Simulation summary

Crystal; System; Functional; Remark; Arrhenius activation energy of the reaction from the adsorbed state (250 °C) [eV]; Log10 of the prefactor of the reaction from the adsorbed state in s⁻¹ (250 °C); Log10 of the rate constant of the reaction from the adsorbed state in s⁻¹ (250 °C); Log10 of the reverse rate constant in s⁻¹ (250 °C); Log10 of the reaction probability per collision (250 °C)
amorphous HfO2 with 6.7 OH/nm²; "reaction O-H* + Hf(NMe2)4 → O-Hf(NMe2)3* + HNMe2 (Hf(NMe2)4 = tetrakis(dimethylamido)hafnium) at a full inhibitor layer of HCOOH (bound by HCOOH + OH* → CHO2* + H2O; 6.7 per nm²), less one molecule per cell,, 1.19 nm² slab cell, gas phase at 10 Pa"; transition-state theory on r2SCAN+rVV10; "not checked against measurements; a lower path may exist; an unconfirmed saddle; one patch of a glass that a learned potential made; other bonds change too; the inhibitors move aside, over an unknown barrier; with estimated vibrations"; 0.15; 13.1; 11.6; 11.1; -0.9